Calculated properties

bare Ru(0001) vs. a-SiO₂ (4.1 OH/nm²), initial uptake of (1,3-cyclohexadiene)(p-cymene)ruthenium after the inhibitor acetylacetone (enol) (100 Pa; a full layer wherever it stays), partial pressure of the precursor: 10 Pa / transition-state theory on optB88-vdW//r²SCAN+rVV10 (no better than guessing on published processes) (remark: r2SCAN+rVV10 missed its lab check on sticking probabilities; first steps on ideal surfaces, not a film's selectivity; one patch of a glass that a learned potential made; the limits are for a further step that takes 1 s or no time; the slab has a lower form; this approach missed its lab check on selectivity; uptake on Ru(0001) is rough; uptake on SiO2 may be too low) / lower limit of the common logarithm of the Ru(0001)-to-SiO₂ uptake-rate ratio at 150 °C: -14.1 / lower limit of the common logarithm of the Ru(0001)-to-SiO₂ uptake-rate ratio at 250 °C: -12.6 / lower limit of the common logarithm of the Ru(0001)-to-SiO₂ uptake-rate ratio at 350 °C: -11.3 / upper estimate of log10 of the uptake rate on Ru(0001) relative to SiO₂ at 150 °C: -10.0 / upper estimate of log10 of the uptake rate on Ru(0001) relative to SiO₂ at 250 °C: -5.5 / upper estimate of log10 of the uptake rate on Ru(0001) relative to SiO₂ at 350 °C: -3.0